Simulation summary

[r2SCAN+rVV10 with HSE06 band edges] Zn2Sn2As3P (space group C2), O on As's site, site 4c at 0.25 0.74 0.78 (remark: further charges may be stable): ZPL energy for electron capture by the +1 charge state = 0.52 eV, Franck-Condon shift dFC for capture of an electron by a center of charge +1 = 0.24 eV, mean phonon energy of the q → q − 1 electron-capture transition with q = +1 = 17 meV, HR factor S, lower limit (e⁻ capture, charge state +1) = 13.6, classical energy barrier to non-radiative electron capture by the defect in charge state +1 = 0.08 eV, peak photon energy emitted if electron capture by the +1 charge state is radiative = 0.28 eV